Simulation summary

Calculations on a TiC(001)/P4mm-BaTiO3(001)/TiC(001) capacitor under short-circuit boundary conditions (16 cation planes thick, ending in TiO2 below and BaO above, rock-salt TiC strained to fit the film, abrupt single-domain model, polarized away from the top interface) with HSE06 band edges on the r²SCAN+rVV10 line-up (remark: this method missed its lab check; the electrode is strained by up to 8.2%; sensitive to the k-mesh; carriers spilled into the film in r2SCAN+rVV10, so barriers and fields reflect a pinned band edge, not the interface) yield a conduction-band offset from the electrode Fermi level (P away from the interface) of 0.24 eV, an n-type SBH (polarization into the interface) of 0.26 eV, a p-type Schottky barrier with polarisation pointing away from the interface of 3.09 eV and a depth of the valence-band maximum below the electrode Fermi level (P toward the interface) of 3.07 eV.

Calculations on the reaction AlH(CH3)2* → AlH(CH3)* + CH3* on Al-terminated θ-CuAl2(001) precovered with 15.7 Al per nm² (1.46 nm² cell) with r²SCAN+rVV10//rev-vdW-DF2 (remark: the same calculation in rev-vdW-DF2 missed its lab check on clean surfaces' barriers) yield an activation barrier relative to the adsorbed reactant of 0.35 eV, an Ea,rev (from separately adsorbed products) of 0.54 eV, a transition-state energy referenced to the vapor-phase reactant of -1.25 eV and an ETS(covered) − ETS(clean), both relative to the gas phase of 0.36 eV.